Computed values

β-Si₃N₄(0001) with surface group densities of 6.0 nm⁻² for NH₂ and 6.0 nm⁻² for NH, etch step (*N)2(*NH)Si(CF3) + HF(g) + H2O(g) → (*N)2SiF(CF3) + *NH2 + H2O(g) (HF breaking the Si-N back bond (to *NH), with H2O as the proton's relay), simulation box with 1.50 nm² in-plane area / r²SCAN+rVV10 (remark: not checked against measurements; the path runs on past a lower adduct) / E_rxn (non-interacting products minus non-interacting reactants): 1.20 eV / ΔE_rxn from isolated reactants to adsorbed products (before desorption): 0.75 eV / E_des of the gaseous product: 0.45 eV
the reaction AlI3* + NiCl2* → AlClI3* + NiCl* on Al-terminated NiAl(100) / rev-vdW-DF2 (remark: this method puts whole depositions too far uphill; an adsorbate has partly split) / reaction energy relative to isolated adsorbed species, without coadsorbate interactions: -0.21 eV
(2×1) Si₀.₅Ge₀.₅(100) with one hydrogen atom chemisorbed on each atom of the surface dimers, etch step (*Ge)2(*SiH)Ge• + Br2(g) → (*Ge)2(*SiH)GeBr + Br(g) (the dangling bond taking Br from Br2), simulation box with 1.22 nm² in-plane area / RPBE//r²SCAN+rVV10 (remark: not checked against measurements; one random arrangement of the alloy; other bonds change too; without the halogen atom's spin-orbit coupling) / E_rxn (non-interacting products minus non-interacting reactants): -0.77 eV
reaction Al(CH3CH(CH2)CH3)(MeCp)* → Al(CH3CH(CH2)CH3)* + (MeCp)* on Al/Sc-terminated Al3Sc(111) / rev-vdW-DF2 (remark: this method puts whole depositions too far uphill) / reaction energy relative to isolated adsorbed species, without coadsorbate interactions: -0.89 eV
silicon-rich hydrogenated amorphous silicon nitride (SiN:H) with 13% H (modelled as Si52N56H16), reaction Si-H + HBr → Si-Br + H2 of one molecule with one Si-H bond, at one 1.5 Å bond picked for a low transition state and for a low product, with the attacked Si bonded to 1 H, 2 N and 1 Si, and the leaving H to 1 Si / r²SCAN+rVV10 (remark: this method missed its lab check on reaction energies; the glass is a bond-switching model) / reaction energy ΔE (from the isolated molecule and bare glass, byproduct released as gas, negative if favorable): -1.38 eV
amorphous Ga2O3, reaction Ga-O + H2S → Ga-SH + H-O of one molecule with one Ga-O bond, at one 1.88 Å bond picked as typical, with the attacked Ga bonded to 4 O, and the leaving O to 3 Ga at angles of 123° and 136° to the bond / r²SCAN+rVV10 (remark: this method missed its lab check on reaction energies; a learned potential made the glass; other bonds change too; the search is unsure in glasses with a metal; the molecule falls apart with no barrier; includes a lasting rearrangement of the glass) / energy of the product minus that of the free molecule plus the empty glass: 1.97 eV
CH₂C(O)O* → CHC(O)O* + H* on Pt(111) / optB88-vdW//rev-vdW-DF2 (remark: not checked against measurements) / reaction energy relative to isolated adsorbed species, without coadsorbate interactions: 0.04 eV
the reaction HCOOH* → HCOO* + H* on Ru(10-15) precovered with 8.9 CO per nm², 1.35 nm² cell / r²SCAN+rVV10//rev-vdW-DF2 (remark: not checked against measurements; the layer rearranges into a higher form than its reference, and a lower one may exist; the search may have missed a lower arrangement of the layer) / reaction energy relative to isolated adsorbed species, without coadsorbate interactions: -0.49 eV
fragmentation of surface-bound Mo(cyclo[CCHCHCHCHCH])(C₆H₆) into Mo(C₆H₆) and cyclo[CCHCHCHCHCH] adsorbates on silicon-terminated Mo₅Si₃(110) / optB88-vdW//rev-vdW-DF2 (remark: this method puts whole depositions too far uphill) / reaction energy relative to isolated adsorbed species, without coadsorbate interactions: -0.58 eV
the reaction cyclo[CH(Si)CHCHCHCH]* → (Cp)* + Si* on Co/Si-terminated CoSi2(110) / r²SCAN+rVV10//rev-vdW-DF2 (remark: not checked against measurements) / reaction energy relative to isolated adsorbed species, without coadsorbate interactions: -0.11 eV
bare TiN(100), reaction Ti(OiPr)4 → Ti(OiPr)3* + OiPr* (dissociative adsorption), 1.16 nm² cell / RPBE//r²SCAN+rVV10 (remark: not checked against measurements; a structure isn't fully relaxed) / energy of the product relative to the separated reactants: 1.18 eV
reaction Rh(Me-amd)(CO)* → Rh(Me-amd)* + CO* on Si-terminated MnP-type RhSi(011) (axes b < a < c) precovered with 15.2 Si per nm², 1.58 nm² cell, Me-amd: N,N'-dimethylacetamidinate / r²SCAN+rVV10//rev-vdW-DF2 (remark: this method puts whole depositions too far uphill; the surface itself rearranges; an adsorbed state may be short-lived) / reaction energy relative to isolated adsorbed species, without coadsorbate interactions: 0.65 eV
cleavage of SiHCl₃* into SiHCl₂* + Cl* on a Mo₃Si(110) slab terminated by Si and pre-covered by 3.7 PF₃ per nm², slab area 1.35 × 10⁻¹⁴ cm² per cell / rev-vdW-DF2 (remark: not checked against measurements) / reaction energy relative to isolated adsorbed species, without coadsorbate interactions: -0.44 eV
reaction AlH(acac)* → Al(acac)* + H* on Al-terminated Ni2Al3(10-11), acac: acetylacetonate / r²SCAN+rVV10//rev-vdW-DF2 (remark: this method puts whole depositions too far uphill) / reaction energy relative to isolated adsorbed species, without coadsorbate interactions: 0.41 eV
LaF3(0001), ligand transfer F* + BCl3 → Cl* + BFCl2, which hands Cl to a top La atom (originally bonded to 9 F; already with 1 Cl in place of as many F), 1.33 nm² cell / rev-vdW-DF2//r²SCAN+rVV10 (remark: not checked against measurements; other bonds change too) / reaction energy from the most stable bound state found to the separated products: 1.02 eV
the reaction MoCp(CO)2(NO)* + H* → Mo(CO)2(NO)* + CpH* on Mo(111) / RPBE//rev-vdW-DF2 (remark: this method puts whole depositions too far uphill; an adsorbate's ring lies on the surface, and has nearly left its metal) / reaction energy relative to isolated adsorbed species, without coadsorbate interactions: 0.42 eV
elementary step *HCO → *CH + *O over Sc/Si-terminated ScSi(010) (lattice parameters ordered c < a < b) / r²SCAN+rVV10//rev-vdW-DF2 (remark: not checked against measurements) / reaction energy relative to isolated adsorbed species, without coadsorbate interactions: -0.95 eV
amorphous Si2N2O with 1.7 NH2, 3.4 OH and 3.4 NH per nm², etch step (*NH)(*O)SiF2 + HF(g) + NH3(g) → (*NH)SiF3 + *OH + NH3(g) (HF breaking the Si-O back bond, with NH3 as the proton's relay; once the site has reacted with 1 HF), at the Si that starts bonded to F at 1.58, F at 1.60, O at 1.62 and N at 1.68 Å, whose 1.62 Å bond breaks, 1.18 nm² cell / rev-vdW-DF2//r²SCAN+rVV10 (remark: not checked against measurements; one patch of a glass that a learned potential made; one site of one small amorphous model; the surface is metastable, as it has a lower form) / reaction energy E_rxn (separated reactants to separated products, best of the sites sampled): -0.73 eV
surface reaction BF(ads) → B(ads) + F(ads) on Rh(100) / optB88-vdW//rev-vdW-DF2 (remark: not checked against measurements) / reaction energy relative to isolated adsorbed species, without coadsorbate interactions: 0.98 eV
h-La₂O₃(0001), bare, etch step *La + *OH + HBr(g) → *La-Br + H2O(g) (HBr turning OH into H2O; once the site has reacted with 1 HBr), simulation box with 1.20 nm² in-plane area / HSE06-D3(BJ)//r²SCAN+rVV10 (remark: not checked against measurements; other bonds change too) / reaction energy E_rxn (separated reactants to separated products, best of the sites sampled): -0.97 eV
GaN(0001), with OH on three in four of the top Ga atoms and H2O on the rest, reaction O-H* + TiCl4 → O-TiCl3* + HCl (first ligand exchange), 1.05 nm² cell / RPBE//r²SCAN+rVV10 (remark: not checked against measurements; the polar slab has an unscreened field) / E_rxn at the most stable site found (separated products vs. separated reactants): 0.01 eV
Ir–F bond scission of IrF* to Ir* + F* over Ir(100) / r²SCAN+rVV10//rev-vdW-DF2 (remark: this method puts whole depositions too far uphill) / reaction energy relative to isolated adsorbed species, without coadsorbate interactions: 0.99 eV
elementary step *SiF₂I → *SiFI + *F on tetragonal-phase MoSi₂(110) with mixed Mo/Si termination / RPBE//rev-vdW-DF2 (remark: not checked against measurements) / reaction energy relative to isolated adsorbed species, without coadsorbate interactions: 0.92 eV
CH₃NCCH* → CH₂NCCH* + H* on Al/Cu-terminated θ-CuAl₂(101) / RPBE//rev-vdW-DF2 (remark: not checked against measurements) / reaction energy relative to isolated adsorbed species, without coadsorbate interactions: 0.48 eV